Calculations on the gas-phase ion-pair formation e⁻ + GaH(OtBu) → GaH⁻ + OtBu⁺ (rearranged) + e⁻ with ωB97M-V//ωB97X-D3(BJ) (remark: not checked against measurements) yield an Eth (thermochemical, 0 K) of 8.10 eV. With B2GP-PLYP-D3(BJ)//ωB97X-D3(BJ), we obtain for the gas-phase ion-pair formation e⁻ + BMe(NH2)2 → BMe(NH2)⁺ + NH2⁻ + e⁻ (remark: not checked against measurements) an Eth (thermochemical, 0 K) of 10.80 eV. With PBE0-D3(BJ)//ωB97X-D3(BJ), we obtain for the gas-phase dissociative electron attachment e⁻ + SiH2(NMe2) → SiH(NMe2)⁻ + H (remark: not checked against measurements) an Eth (thermochemical, 0 K) of 2.03 eV. With ωB97M-V//ωB97X-D3(BJ), we obtain for O⁻ production by DEA to gas-phase RuO2F with RuOF as the neutral fragment (remark: not checked against measurements; unsure, as CCSD(T) disagrees; a ground state's spin is unsure) an Eth (thermochemical, 0 K) of 2.82 eV. Calculations on the gas-phase dissociative ionization e⁻ + GeH(GeH3) → GeH⁺ + GeH3 + 2 e⁻ with ωB97M-V//ωB97X-D3(BJ) (remark: not checked against measurements) yield an Eth (thermochemical, 0 K) of 9.95 eV. Calculations on the gas-phase DEA reaction AlBr3 + e⁻ → AlBr2⁻ + Br with CCSD(T)//ωB97X-D3(BJ) (remark: not checked against measurements) yield an Eth (thermochemical, 0 K) of 1.69 eV. Calculations on the gas-phase ion-pair formation e⁻ + GaCpMe2 → GaMe2⁺ + Cp⁻ + e⁻ with ωB97M-V//ωB97X-D3(BJ) (remark: not checked against measurements) yield an Eth (thermochemical, 0 K) of 7.02 eV. Calculations on the reaction SeOF2(g) + e⁻ → SeF2⁺(g) + O(g) + 2e⁻ with B2GP-PLYP-D3(BJ)//ωB97X-D3(BJ) (remark: not checked against measurements) yield an Eth (thermochemical, 0 K) of 14.29 eV. With CCSD(T)//ωB97X-D3(BJ), we obtain for the gas-phase dissociative ionization e⁻ + SiH2(NEt2) → SiH(NEt2) + H⁺ + 2 e⁻ (remark: not checked against measurements) an Eth (thermochemical, 0 K) of 15.69 eV. With ωB97M-V//ωB97X-D3(BJ), we obtain for the gas-phase dissociative electron attachment e⁻ + WCl(OH) → WCl + OH⁻ (remark: not checked against measurements; a ground state's spin is unsure) an Eth (thermochemical, 0 K) of 3.58 eV. With PBE0-D3(BJ)//ωB97X-D3(BJ), we obtain for the gas-phase dissociative electron attachment e⁻ + MoCpBr2 → MoCpBr⁻ + Br (remark: not checked against measurements) an Eth (thermochemical, 0 K) of 2.59 eV. Calculations on the gas-phase DEA reaction TeO2Br + e⁻ → TeO2⁻ + Br with ωB97M-V//ωB97X-D3(BJ) (remark: not checked against measurements) yield an Eth (thermochemical, 0 K) of -1.64 eV. Calculations on the gas-phase dissociative electron attachment e⁻ + In(MeCp) → In + MeCp⁻ with B2GP-PLYP-D3(BJ)//ωB97X-D3(BJ) (remark: not checked against measurements) yield an Eth (thermochemical, 0 K) of 1.57 eV. Calculations on the gas-phase dissociative electron attachment e⁻ + Zr(allyl)Cl3 → ZrCl3 + allyl⁻ with PBE0-D3(BJ)//ωB97X-D3(BJ) (remark: not checked against measurements) yield an Eth (thermochemical, 0 K) of 2.28 eV. Calculations on the gas-phase dissociative electron attachment e⁻ + MoCl5(NMe3) → MoCl4(NMe3) + Cl⁻ with r²SCAN-D4//ωB97X-D3(BJ) (remark: not checked against measurements) yield an Eth (thermochemical, 0 K) of -1.71 eV. With PBE0-D3(BJ)//ωB97X-D3(BJ), we obtain for Cl⁻ production by DEA to gas-phase GeCl2(C2H4) with GeCl(C2H4) as the neutral fragment (remark: not checked against measurements) an Eth (thermochemical, 0 K) of 0.02 eV. With ωB97M-V//ωB97X-D3(BJ), we obtain for the gas-phase dissociative electron attachment e⁻ + CuH(vtms) → CuH⁻ + SiMe3(vinyl) (vtms: vinyltrimethylsilane) (remark: not checked against measurements) an Eth (thermochemical, 0 K) of 0.86 eV. Calculations on the gas-phase ion-pair dissociation e⁻ + PtOCl2 → PtOCl⁺ + Cl⁻ + e⁻ with PBE0-D3(BJ)//ωB97X-D3(BJ) (remark: not checked against measurements; a ground state's spin is unsure) yield an Eth (thermochemical, 0 K) of 9.14 eV. With CCSD(T)//ωB97X-D3(BJ), we obtain for the gas-phase dissociative electron attachment e⁻ + AuMe(N2) → Au(N2) + CH3⁻ (remark: not checked against measurements; a ligand is only loosely held, with no true bond) an Eth (thermochemical, 0 K) of 3.15 eV. Calculations on the reaction SiHClBrI(g) + e⁻ → SiHBrI⁺(g) + Cl(g) + 2e⁻ with r²SCAN-D4//ωB97X-D3(BJ) (remark: not checked against measurements) yield an Eth (thermochemical, 0 K) of 12.02 eV. With B2GP-PLYP-D3(BJ)//ωB97X-D3(BJ), we obtain for the gas-phase dissociative ionization e⁻ + GeCl(NH2) → Ge(NH2)⁺ + Cl + 2 e⁻ (remark: not checked against measurements) an Eth (thermochemical, 0 K) of 10.96 eV. With CCSD(T)//ωB97X-D3(BJ), we obtain for the gas-phase ionizing electron–SiF3(OSiH3) collision yielding SiF3 + SiH3O⁺ + 2e (fragment ion rearranged) (remark: not checked against measurements) an Eth (thermochemical, 0 K) of 12.45 eV. Calculations on the gas-phase dissociative electron attachment e⁻ + SiMe2(SMe) → SiMe2⁻ + SMe with B2GP-PLYP-D3(BJ)//ωB97X-D3(BJ) (remark: not checked against measurements) yield an Eth (thermochemical, 0 K) of 2.32 eV. Calculations on the gas-phase dissociative electron attachment e⁻ + LaCl2(NEtMe) → LaCl2⁻ + NEtMe with PBE0-D3(BJ)//ωB97X-D3(BJ) (remark: not checked against measurements) yield an Eth (thermochemical, 0 K) of 2.53 eV. Calculations on the gas-phase dissociative electron attachment e⁻ + SnCl2(OEt) → SnCl(OEt)⁻ + Cl with ωB97M-V//ωB97X-D3(BJ) (remark: not checked against measurements) yield an Eth (thermochemical, 0 K) of 0.73 eV. With B2GP-PLYP-D3(BJ)//ωB97X-D3(BJ), we obtain for the gas-phase ion-pair formation e⁻ + RhCp(CO)(py) → RhCp(py)⁻ (rearranged) + CO⁺ + e⁻ (py: pyridine) (remark: not checked against measurements) an Eth (thermochemical, 0 K) of 15.11 eV. With CCSD(T)//ωB97X-D3(BJ), we obtain for dissociative electron ionisation of an isolated PtOCl molecule giving neutral PtCl, O⁺ and 2 outgoing electrons (remark: not checked against measurements; a large triples correction; a ground state's spin is unsure) an Eth (thermochemical, 0 K) of 17.58 eV. With PBE0-D3(BJ)//ωB97X-D3(BJ), we obtain for the gas-phase dissociative electron attachment e⁻ + SeH(OiPr) → SeH⁻ + OiPr (remark: not checked against measurements) an Eth (thermochemical, 0 K) of 0.02 eV. With PBE0-D3(BJ)//ωB97X-D3(BJ), we obtain for the gas-phase dissociative ionization e⁻ + Ge(NMe2) → Ge⁺ + NMe2 + 2 e⁻ (remark: not checked against measurements) an Eth (thermochemical, 0 K) of 10.96 eV. With r²SCAN-D4//ωB97X-D3(BJ), we obtain for H⁻ production by DEA to gas-phase GeH2(NH2)2 with GeH(NH2)2 as the neutral fragment (remark: not checked against measurements) an Eth (thermochemical, 0 K) of 2.58 eV. With CCSD(T)//ωB97X-D3(BJ), we obtain for the gas-phase dissociative electron attachment e⁻ + CrO2I2 → CrO2I⁻ + I (remark: not checked against measurements; some of this molecule's thresholds have a large triples correction) an Eth (thermochemical, 0 K) of -1.34 eV. Calculations on the gas-phase dissociative electron attachment e⁻ + InCl(OMe) → In(OMe) + Cl⁻ with ωB97M-V//ωB97X-D3(BJ) (remark: not checked against measurements) yield an Eth (thermochemical, 0 K) of -1.58 eV.